Calculated properties

Ni(tmeda)(C2H5)Cl adsorbed on Al-terminated NiAl(100) (tmeda: tetramethylethylenediamine) was studied in rev-vdW-DF2 (remark: this method missed its lab check; a bond is so stretched that an adsorbate may be little more than its pieces; a pose with a barely broken bond is lower; some starts fell apart, so it may be short-lived), where its formation energy (against Ni(s), CH4(g), NH3(g), HCl(g) and H2(g)) equals 4.65 eV.
Within RPBE//rev-vdW-DF2, Rh(100) with adsorbed cyclo-CCH2CHCHCCHCHCH (remark: the same calculation in rev-vdW-DF2 missed its lab check) is found to have a formation energy (against CH4(g) and H2(g)) of 10.07 eV.
Within r²SCAN+rVV10//rev-vdW-DF2, C2H5 on Ir(111) in the presence of preadsorbed Cp (1.9 × 10¹⁴ cm⁻²) (periodic surface cell of 1.61 square nanometres) (remark: the same calculation in rev-vdW-DF2 missed its lab check on clean surfaces; the layer has a lower arrangement that the search missed) is found to have a formation energy (against CH4(g) and H2(g)) of 0.78 eV.